Simulation summary

formula, space group, case, functional, remark, result
one Cu atom adsorbed on two epitaxial Cu monolayers constrained to the in-plane lattice of their Mo(110) substrate, -, -, PBEsol, "not checked against measurements; it may sink or react before it hops; the adatom is partly embedded, or the surface buckles under it; the added element's arrangement is assumed", hopping diffusion barrier in the easiest direction 0.208 eV; hopping diffusion barrier in the second easiest direction 0.288 eV
•N≡Si2Ga center near the Si₃N₄ interface with polar Al₀.₂₅Ga₀.₇₅N surfaces, -, "1.4 Å inside a-Si₃N₄, from interface 1, the metal face (0001) of Al₀.₂₅Ga₀.₇₅N against Si₃N₄", HSE06, one site in one model; one charge is only metastable; the glass itself may hold the carrier; the carrier is trapped on other atoms nearby; this method missed its lab check, transition level above valence band of Al0.25Ga0.75N (+1/0) 0.43 eV
alpha-quartz silica, -, "Oᵢ-P_Si pair, M_tot = 0 μ_B at q = +1, M_tot = 1 μ_B at q = 0, metastable state at q = 0", r²SCAN, -, mass-weighted displacement ΔQ between the charge states (+1/0) 5.66 amu^½ Å; largest displacement of an atom between the charge states (+1/0) 0.72 Å
the reaction Si3H8* → SiH3SiH2* + SiH3* on Si-terminated Mo3Si(110) precovered with 14.8 F per nm², -, 1.35 nm² cell, r²SCAN+rVV10//rev-vdW-DF2, "the same calculation in rev-vdW-DF2 missed its lab check on clean surfaces' barriers; the surface itself rearranges; the layer rearranges into a lower form than its reference; it may split as it lands; the layer has a lower arrangement that the search missed; counts from the reactant's rearranged layer; the top may be too high, as its layer is in a higher form than the reactant's; may include a further rebuilding of the surface; the barrier may be too low, as DFT didn't follow the whole path; an earlier saddle may be higher", activation barrier from the adsorbed reactant 2.99 eV
reaction Cu(CH₃CH(CH₃)NC(CH₂)NCH(CH₃)CH₃)* → Cu* + CH₃CH(CH₃)NC(CH₂)NCH(CH₃)CH₃* on Al/Cu-terminated η2-CuAl(001) (axes b < c < a), -, -, RPBE//rev-vdW-DF2, -, activation barrier from the adsorbed reactant 1.05 eV
adsorbate-free (1̄11) face of monoclinic-phase HfO₂, -, "band of the Hf-O stretch of O bonded to Hf and Mo (mixed with the Mo-O stretch of O bonded to three Hf and Mo; Hf-O stretch of O bonded to two Hf and Mo; one mode per cell) at the reacting site after the step MoO2Cl2 → MoO2Cl* + Cl*, 1.3 nm² per periodic cell", rev-vdW-DF2, the product may have lower forms, mean length of the stretching bonds 2.299 Å
"fourth first-order saddle point for hydrolytic rupture of the Si-N bond of the Si(NH₂)₃-N(SiH₃)₂ cluster (a model of silicon nitride), assisted by H₃PO₄, in aqueous solution", -, "3 further explicit waters, etchant at 1 mol/L, associative path; at this point: Si-O forms", ωB97M-V/SMD//B3LYP-D4, -, Si-N Wiberg bond order (bond to the leaving group) 0.76; intrinsic atomic orbital charge on the central Si 1.75 e; intrinsic atomic orbital charge on the leaving N -1.33 e; Si-O Wiberg bond order (forming bond) 0.07
monoclinic zirconia, P2₁/c, "Ti_Zr-N_O pair, charge +2, spin 1/2, on the O site with 3 Zr at a mean 2.09 Å, about C1 symmetry, nucleus: Ti with 6 O at 1.92 to 2.28 Å and 1 N at 2.02 Å, part of the defect, 2.02 Å from the atom with the most spin", HSE06, "transition-metal guests' couplings missed their lab check; much of the isotropic part may be the PAW potential's error; the orbital term is left out, and may be large", principal ⁴⁷Ti hyperfine value (smallest in size) 0.23 MHz; principal ⁴⁷Ti hyperfine value (middle in size) 1.38 MHz; principal ⁴⁷Ti hyperfine value (largest in size) 1.96 MHz; core-polarization part of the isotropic ⁴⁷Ti hyperfine coupling -2.44 MHz
a-In–Ga–Zn–O with cation ratio In:Ga:Zn = 5:1:3, -, "O atom (neighbours Zn at 1.97 Å (which has 5 O), In at 2.12 Å (5 O), In at 2.14 Å (5 O), Zn at 2.27 Å (5 O)), pristine structure from quench run 6", r²SCAN, not checked against measurements; a learned potential made the glass, initial-state O 1s binding-energy shift (relative to its element's mean in the defect-free film) -0.09 eV
InAl3P4, P-43m, "Ir on In's site, an ordered alloy", r²SCAN, the spin is unsure, "unpaired electrons (charge +2) 0.0; unpaired electrons (charge +1) 1; local moment on the Ir atom (charge +1, in its PAW sphere) 0.37 μB"
LaF₃(0001) facet, -, "ligand transfer F* + Zn(C2H5)2 → C2H5* + ZnF(C2H5), which hands C2H5 to a top La atom (originally bonded to 9 F), 1.33 nm² slab cell", RPBE//r²SCAN+rVV10, not checked against measurements, "adsorption energy before reaction (negative if bound) 0.47 eV; reaction energy (from the separated reactants to the separated products) 2.10 eV; reaction energy (from the separated reactants to the adsorbed products, before desorption) 1.88 eV; desorption energy of the gaseous product 0.21 eV"
a-In–Ga–Zn–O with cation ratio In:Ga:Zn = 1:3:6, -, "Zn atom (bonded to 4 O and 1 H; to 4 O without the defect; 1.80 Å from the defect) at an O vacancy with one H 2.5 Å away (charge -1; as H on metal; the missing O was bonded to 1 Ga and 2 Zn; the metals nearest to the vacant site are Zn at 1.3 Å, Ga at 1.7 Å, Ga at 2.8 Å, Zn at 2.9 Å and Zn at 3.4 Å)", LAK on r²SCAN geometries, "such values missed their lab check; a learned potential made the glass; metals trap two of the electrons, and in HSE06 such forms are almost never as stable as charge +1", quadrupole coupling C_Q of ⁶⁷Zn -8.5 MHz
"GaSe 4-layer slab, AbbA/BccB/CaaC/AccA stacking", -, "site letters run upward through the stack, cations lowercase and anions uppercase", rev-vdW-DF2, not checked against measurements; sensitive to the choice of valence shells, interlayer binding energy (per interface) 15.59 meV/Å²
In₃AlAs₄, P4̄3m, "point defect K_Al, ordered phase of the alloy", HSE06, -, "distance from the K atom to its nearest neighbour, As (charge -2) 2.99 Å; displacement of the K atom from the lattice site (charge -2) 1.04 Å"
reaction of Ga(NH₂)F₂ with NH₃ to form Ga(NH₂)₂F and HF in the gas phase, -, -, PBE0-D3(BJ)//ωB97X-D3(BJ), -, reaction enthalpy at 298 K 40.9 kJ/mol
Sn(NMe2)4 adsorbed on a free monolayer of WSe2, -, "coverage 0.66 per nm², intact", r²SCAN+rVV10, -, shortest nonbonded distance from adsorbate H to surface Se 2.93 Å; largest change in Sn-N bond length on adsorption 0.011 Å; largest change in C-H bond length on adsorption 0.011 Å